Calculated properties

[r2SCAN] an O vacancy holding one H in amorphous InGaZnO4 (cooled at 3 K/ps), charge +1, with H bonded to Zn at 1.87 Å, In at 1.94 Å, and 2.64 Å from the nearest O (remark: a learned potential made the glass; this method's wavenumbers just missed their lab check): highest harmonic vibrational frequency of H = 1275 cm-1, q_Bader(H) = -0.48 e